At the DFT (r2SCAN) level, a Hf(Ti) center in TiMo (Pm-3m) (1 of 16 replaced) shows a lattice parameter along the a axis of 3.166 Å, an average distance from the dopant site to its 8 nearest neighbors of 2.804 Å and a relative change in mean atomic volume of 1.007 %.

At the DFT (PBE) level, a GeSi2(100) slab (C2/m) (11.8 Å layer with hydrogen surface passivation) shows a slab thickness between the outermost non-H nuclei of 9.748 Å and a minimum pair distance r_min (H atoms omitted) of 2.358 Å.

According to DFT (PBE), a N(P)^{×} center in Al4N3P (Pm) (+1.5% biaxial strain in the (001) plane of the ordered structure, 32-atom supercell, referenced to the pure elements) has an energy of formation of -2.48 eV.

According to PBE+D3, Sr2CuO2I2 (I4/mmm) has a DOS near E_F (about ±0.2 eV) of 0.145 states/eV per atom.

At the DFT (r2SCAN) level, GaAl3As4 (Pm) shows a bulk modulus of 76 GPa.

At the PBE+D3(BJ) level, C substituting for As (site 5 of 6) in InGa2As3 (P3m1) (1 in 18) (remark: doubtful: it includes the strain energy of another functional's geometry) shows a substitution energy E_sub of 2.27 eV.

At the DFT (r2SCAN) level, the (10-10) surface of W2Ta (P-3m1) (3.9 Å film) shows an electron work function of 4.36 eV.

At the PET-OMAD-S (machine-learned potential) level, Ga2Al3As4Sb (R3m) shows a lowest optical phonon frequency at Γ (imaginary shown as negative) of 39.31 1/cm.